Relaxed structures from a DFT study of these cases:
- an O vacancy with added H near the interface of amorphous HfO2 on amorphous In2O3
- an O vacancy near the interface of amorphous HfO2 on amorphous In2O3

They can include metastable forms and reference structures, such as a clean host or a free molecule. Learned potentials proposed many of the starting structures, and made any amorphous part.

A periodic cell (Hf40In52O157), relaxed in r2SCAN:
249
Lattice="11 0 0 0 11 0 0 0 26.2338" pbc="T T T"
O 10.892 9.496 0.019
Hf 7.728 8.142 0.221
Hf 5.569 5.5 0.333
O 9.528 7.163 0.276
O 5.838 9.476 0.257
O 10.997 4.576 0.403
O 3.883 6.47 0.531
In 9.844 0.245 0.621
O 1.072 0.843 0.568
In 1.799 5.714 0.601
O 7.739 0.872 0.732
O 2.724 3.695 0.997
O 2.796 9.687 1.114
In 5.737 0.356 1.388
In 0.768 2.923 1.423
In 4.324 8.307 1.426
O 3.785 1.284 1.593
O 6.503 7.196 1.645
O 8.668 9.355 1.672
O 9.908 1.994 1.878
In 10.718 8.352 1.923
In 7.936 2.879 2.045
O 5.571 4.628 2.111
O 1.504 7.275 2.092
In 2.126 0.162 2.452
O 6.101 2.038 2.624
In 4.181 3.086 2.701
O 1.01 4.785 2.896
O 8.247 4.73 3.056
O 0.201 10.208 3.098
O 5.642 10.177 3.219
O 1.378 1.971 3.293
In 7.504 9.184 3.349
O 4.253 7.514 3.401
In 6.493 5.951 3.462
In 10.149 5.36 3.634
O 9.98 7.473 3.741
In 2.353 6.462 3.803
In 10.289 1.418 3.901
O 8.249 1.982 4.075
O 3.486 4.529 4.182
O 7.136 7.591 4.524
O 2.698 10.572 4.487
In 6.345 0.956 4.557
O 4.356 2.018 4.639
O 10.409 3.423 4.722
In 1.549 3.633 4.674
In 4.243 9.059 4.856
O 7.897 10.427 4.963
In 0.814 9.633 5.09
O 2.239 8.064 5.292
O 6.414 5.02 5.421
In 8.316 3.583 5.498
O 1.239 5.609 5.581
O 10.697 0.488 5.701
O 9.236 5.507 5.706
In 8.936 7.536 5.673
In 4.794 3.732 5.813
In 3.209 0.897 6.115
O 5.117 10.706 6.148
O 6.701 2.395 6.204
O 1.831 2.583 6.44
O 10.357 8.899 6.486
O 4.619 7.924 6.644
In 8.984 10.565 6.689
In 2.61 6.739 7.001
In 10.738 4.994 7.095
In 6.011 6.343 7.147
O 4.167 5.209 7.235
O 7.563 7.9 7.22
O 9.625 3.126 7.415
In 0.327 1.593 7.528
O 4.216 2.356 7.458
O 1.891 10.904 7.527
In 6.005 1.363 7.845
In 5.728 9.329 7.877
O 7.409 10.77 8.129
O 1.562 5.052 8.167
O 10.131 0.097 8.407
O 10.071 6.533 8.38
In 2.954 3.617 8.534
O 7.258 5.178 8.613
O 1.705 7.704 8.586
In 0.309 9.215 8.598
O 4.716 10.945 8.972
In 8.215 7.184 9.148
O 5.907 7.66 9.153
O 1.506 2.16 9.335
In 8.672 3.516 9.325
In 2.651 0.312 9.532
O 6.598 2.421 9.567
O 9.494 8.874 9.748
In 0.726 6.101 9.783
O 10.452 4.359 9.941
In 8.652 10.828 10.041
O 3.998 4.245 10.191
In 5.993 4.514 10.191
O 1.312 9.984 10.351
O 9.293 1.829 10.602
In 5.589 0.868 10.805
O 6.597 10.016 10.943
In 0.363 2.89 11.072
O 3.615 1.125 11.239
In 5.603 8.028 11.209
O 7.794 4.294 11.287
O 7.819 7.327 11.267
O 3.509 7.536 11.444
O 1.627 4.811 11.524
O 0.447 7.242 11.492
O 5.674 5.918 11.776
In 9.604 8.248 11.867
In 3.596 5.46 11.994
In 1.951 8.816 11.975
O 8.952 10.308 12.13
In 8.297 2.625 12.397
O 6.665 1.317 12.499
O 1.071 1.754 12.724
O 10.213 3.682 12.845
In 7.59 5.816 12.827
In 3.11 2.194 12.947
In 0.19 5.533 12.97
O 4.444 3.711 13.117
In 7.035 10.341 13.167
O 5.535 8.851 13.267
O 9.417 6.694 13.446
O 10.97 8.919 13.405
In 10.125 10.768 13.787
O 9.227 1.618 14.003
O 7.242 3.706 14.197
O 3.915 6.05 14.188
O 1.532 4.059 14.266
In 2.33 10.284 14.347
O 3.682 0.998 14.537
Hf 0.185 2.628 14.521
O 6.466 6.281 14.619
O 8.689 9.325 14.716
Hf 5.335 4.345 14.822
O 0.754 6.462 14.799
Hf 4.795 7.91 14.889
O 6.882 0.353 15.135
O 0.57 0.533 15.085
Hf 10.467 7.991 15.189
Hf 2.396 5.507 15.545
Hf 7.937 2.242 15.582
O 9.713 3.587 15.649
O 1.251 8.889 15.637
O 3.919 9.677 15.8
O 3.591 3.861 15.937
O 6.313 8.459 15.999
Hf 4.9 0.586 16.116
O 5.9 2.603 16.202
O 9.217 6.451 16.276
O 3.391 7.164 16.384
O 9.149 0.817 16.52
Hf 8.053 10.073 16.532
O 0.943 2.438 16.56
Hf 7.236 6.801 16.583
O 5.754 5.328 16.751
O 10.061 9.358 16.895
Hf 0.128 0.758 17.335
Hf 9.435 4.654 17.288
Hf 2.269 8.563 17.304
O 1.746 5.038 17.398
O 8.051 3.177 17.475
O 6.211 10.69 17.481
O 3.66 1.099 17.584
Hf 2.586 3.101 17.645
O 7.921 8.334 17.839
O 1.479 10.389 17.933
Hf 6.263 3.937 18.025
O 0.692 7.483 18.071
O 7.701 5.556 18.295
O 4.428 3.367 18.556
O 10.64 4.424 18.796
Hf 9.969 8.608 18.832
O 8.471 10.407 18.79
O 1.534 1.674 18.93
O 10.118 1.537 19.004
O 3.23 9.037 19.118
Hf 6.573 9.669 19.139
O 5.864 7.811 19.339
Hf 2.942 0.137 19.363
Hf 1.24 5.822 19.356
O 2.158 3.883 19.638
O 3.172 6.25 19.596
O 9.088 7.181 19.921
O 4.972 10.686 19.947
Hf 0.27 2.907 20.119
O 6.133 4.458 20.094
Hf 7.165 6.393 20.237
O 10.482 9.904 20.271
Hf 8.97 0.589 20.408
Hf 4.106 3.647 20.526
Hf 4.041 7.686 20.485
O 7.216 1.787 20.586
O 0.519 7.445 20.599
O 3.684 1.683 20.79
O 7.213 10.222 21.057
O 0.315 4.913 21.172
O 1.942 10.733 21.197
O 9.61 2.465 21.32
O 8.453 5.114 21.296
O 5.493 6.681 21.505
Hf 5.65 0.76 21.556
Hf 0.864 9.091 21.736
Hf 7.459 3.475 21.829
Hf 9.927 6.517 21.833
O 1.115 2.459 21.986
O 3.22 4.703 21.982
O 7.821 7.573 22.002
O 2.801 8.064 22.029
O 5.39 2.832 22.163
O 9.335 0.117 22.373
O 10.029 8.511 22.641
O 4.268 10.912 22.736
Hf 2.494 1.054 22.817
Hf 8.071 9.548 22.88
Hf 1.341 4.438 23.01
O 6.471 4.784 23.183
O 0.685 6.462 23.179
Hf 10.252 1.772 23.273
Hf 6.491 6.805 23.385
O 6.797 0.318 23.506
O 8.232 2.77 23.506
Hf 4.455 4.39 23.62
O 6.178 8.834 23.637
O 0.831 0.582 23.81
O 3.012 2.809 23.817
O 1.172 9.027 23.823
O 9.249 6.269 23.902
O 10.775 3.645 23.99
O 4.574 6.431 23.971
Hf 2.635 7.301 24.002
O 2.514 5.221 24.497
Hf 5.042 10.297 24.544
Hf 10.484 7.866 24.692
O 8.597 9.01 24.801
O 3.153 0.428 24.871
O 3.536 8.908 24.912
O 9.379 1.115 25.01
Hf 7.45 1.765 25.1
In 9.419 4.725 25.314
O 6.901 6.557 25.422
O 4.993 3.889 25.517
O 5.5 1.131 25.576
O 1.286 7.354 25.602
Hf 1.798 10.088 25.559
In 3.551 2.245 25.881
O 7.858 3.587 26.181

A periodic cell (Hf40In52O157, charge +2), relaxed in HSE06:
249
Lattice="11 0 0 0 11 0 0 0 26.2338" pbc="T T T"
O 10.858 9.52 0.026
O 9.473 7.22 0.33
Hf 7.671 8.16 0.263
O 5.752 9.501 0.28
O 10.946 4.561 0.429
Hf 5.486 5.578 0.351
O 1.018 0.879 0.547
O 3.786 6.525 0.508
In 9.79 0.25 0.638
O 7.701 0.864 0.731
In 1.707 5.732 0.72
O 2.67 3.725 0.981
O 2.732 9.764 1.092
In 5.683 0.401 1.39
In 0.731 2.904 1.386
In 4.2 8.352 1.42
O 3.74 1.343 1.587
O 6.424 7.194 1.631
O 8.61 9.379 1.702
O 9.87 1.988 1.887
In 7.92 2.899 2.042
In 10.665 8.389 1.951
O 5.498 4.683 2.112
O 1.468 7.351 2.118
In 2.082 0.207 2.448
O 6.077 2.09 2.6
In 4.144 3.134 2.689
O 0.984 4.865 2.896
O 8.226 4.759 3.01
O 0.169 10.234 3.089
O 5.606 10.263 3.217
O 1.329 2.018 3.273
In 6.504 5.955 3.44
O 4.142 7.628 3.395
In 7.427 9.259 3.359
In 10.105 5.373 3.617
In 2.291 6.535 3.843
O 9.986 7.47 3.758
In 10.257 1.482 3.91
O 8.224 2.048 4.079
O 3.437 4.57 4.175
In 6.306 1.017 4.521
O 7.134 7.613 4.461
O 2.643 10.609 4.464
O 4.32 2.072 4.611
O 10.391 3.476 4.728
In 1.523 3.683 4.65
In 4.162 9.109 4.875
O 7.845 10.492 4.949
In 0.766 9.675 5.069
O 6.352 5.058 5.4
O 2.169 8.113 5.356
In 8.275 3.608 5.515
O 1.225 5.641 5.608
In 8.895 7.54 5.632
O 10.658 0.512 5.679
O 9.188 5.515 5.7
In 4.741 3.774 5.792
In 3.165 0.959 6.053
O 5.065 10.746 6.118
O 6.648 2.436 6.169
O 1.774 2.63 6.421
O 10.299 8.917 6.462
O 4.572 7.949 6.629
In 8.947 10.601 6.649
In 2.539 6.766 7.046
In 10.709 4.977 7.053
In 5.934 6.35 7.123
O 4.095 5.236 7.232
O 7.507 7.865 7.172
O 4.173 2.382 7.431
O 9.598 3.124 7.423
In 0.311 1.595 7.519
O 1.884 10.967 7.455
In 5.957 1.345 7.756
In 5.718 9.333 7.823
O 7.381 10.765 8.074
O 1.489 5.06 8.194
O 10.105 0.085 8.361
O 10.015 6.463 8.382
In 2.909 3.647 8.494
In 0.231 9.198 8.52
O 7.167 5.156 8.577
O 1.631 7.687 8.679
O 4.728 10.935 8.921
In 8.152 7.127 9.053
O 5.837 7.699 9.124
O 1.507 2.179 9.347
In 8.645 3.424 9.334
In 2.681 0.365 9.416
O 6.565 2.379 9.483
O 9.451 8.83 9.714
In 0.586 6.036 9.812
O 10.397 4.282 9.995
In 8.664 10.762 10.009
In 5.933 4.441 10.125
O 3.935 4.174 10.204
O 1.288 10.07 10.162
O 9.252 1.711 10.605
In 5.655 0.826 10.71
O 6.724 10.018 10.902
In 0.42 2.925 11.129
O 7.726 7.187 11.126
O 3.679 0.909 11.213
O 7.721 4.137 11.234
In 5.65 7.96 11.186
O 0.34 7.292 11.498
In 1.899 8.691 11.503
O 1.558 4.922 11.589
O 3.559 7.574 11.569
O 5.619 5.832 11.723
In 9.45 8.081 11.797
In 3.569 5.416 12.007
O 9.046 10.049 12.289
In 8.358 2.532 12.405
O 6.651 1.289 12.461
In 7.539 5.647 12.723
O 1.195 1.844 12.771
In 3.248 2.019 12.86
O 10.218 3.61 12.862
O 4.361 3.675 13.135
In 0.123 5.531 13.124
In 7.054 10.349 13.088
O 9.317 6.557 13.244
O 5.727 8.727 13.243
O 1.225 9.682 13.181
In 10.404 10.582 13.767
O 9.336 1.411 13.948
O 7.245 3.597 14.133
O 3.971 6.051 14.201
O 1.357 4.205 14.407
O 3.709 0.892 14.5
Hf 0.215 2.564 14.548
O 6.549 6.174 14.575
Hf 5.357 4.268 14.801
O 0.781 6.689 14.819
In 2.336 10.312 14.789
Hf 4.989 7.833 14.924
O 9.384 9.156 14.981
O 7.053 0.139 15.079
O 0.616 0.506 15.236
Hf 7.977 2.07 15.507
Hf 2.41 5.601 15.52
O 9.646 3.345 15.606
O 4.178 9.626 15.601
O 3.584 3.909 15.934
Hf 10.605 7.884 16.005
O 1.416 8.874 16.007
Hf 4.983 0.559 16.092
O 5.89 2.481 16.07
O 9.381 5.992 16.128
O 6.537 8.309 16.101
O 3.506 7.216 16.413
Hf 7.458 6.598 16.463
O 9.164 0.778 16.588
O 0.922 2.463 16.609
Hf 8.238 9.987 16.634
O 5.844 5.224 16.696
Hf 9.448 4.364 17.282
O 8.743 8.024 17.34
O 10.336 9.754 17.323
Hf 0.209 0.643 17.448
O 1.73 5.095 17.364
O 6.291 10.645 17.412
O 3.623 1.037 17.454
O 7.97 3.004 17.451
Hf 2.575 3.161 17.58
Hf 2.453 8.384 17.668
Hf 6.271 3.871 18.029
O 0.524 7.423 17.964
O 1.655 10.248 18.231
O 7.773 5.454 18.256
O 4.437 3.256 18.564
O 10.659 4.34 18.802
O 1.584 1.712 18.944
O 8.297 10.11 18.881
O 10.134 1.456 19.038
Hf 10.04 8.625 19.051
O 3.822 9.228 19.135
O 2.887 6.803 19.244
Hf 6.282 9.805 19.198
Hf 1.126 5.789 19.322
O 6.045 7.832 19.299
Hf 3.019 0.267 19.416
O 2.213 4.009 19.595
O 5.066 0.22 19.881
O 9.026 7.192 19.968
Hf 0.278 2.873 20.142
O 6.125 4.459 20.057
Hf 7.172 6.376 20.225
Hf 8.916 0.562 20.435
O 10.434 10.011 20.434
Hf 4.116 3.617 20.533
O 0.433 7.577 20.513
Hf 4.046 7.707 20.526
O 7.247 1.833 20.659
O 3.53 1.774 20.949
O 0.301 4.943 21.127
O 7.073 10.246 21.113
O 1.986 10.699 21.198
O 9.636 2.425 21.315
O 8.47 5.123 21.32
O 5.459 6.673 21.441
Hf 5.699 0.845 21.698
Hf 0.846 9.14 21.813
Hf 7.462 3.519 21.871
O 3.241 4.785 21.895
Hf 9.889 6.553 21.885
O 1.103 2.493 21.992
O 2.773 8.078 21.99
O 7.784 7.562 22.056
O 5.397 2.878 22.18
O 9.209 0.16 22.407
O 9.983 8.534 22.689
O 4.261 10.914 22.731
Hf 2.502 1.086 22.803
Hf 8.011 9.555 22.915
Hf 1.335 4.46 22.965
O 0.715 6.504 23.068
O 6.439 4.841 23.166
Hf 10.231 1.776 23.281
Hf 6.422 6.846 23.41
O 8.227 2.796 23.527
O 6.763 0.344 23.565
Hf 4.413 4.442 23.611
O 6.109 8.872 23.628
O 0.801 0.545 23.736
O 3.009 2.853 23.781
O 4.513 6.488 23.936
O 1.131 9.009 23.874
O 10.779 3.66 23.963
O 9.303 6.262 23.951
Hf 2.558 7.304 24.04
O 2.505 5.23 24.421
Hf 4.982 10.31 24.581
Hf 10.421 7.898 24.756
O 8.519 9.015 24.827
O 3.121 0.498 24.853
O 3.455 8.954 24.922
O 9.373 1.139 25.028
Hf 7.436 1.776 25.131
In 9.421 4.677 25.301
O 6.841 6.595 25.415
O 4.965 3.957 25.503
Hf 1.744 10.181 25.549
O 5.462 1.17 25.59
O 1.184 7.241 25.595
In 3.554 2.309 25.872
O 7.867 3.575 26.185
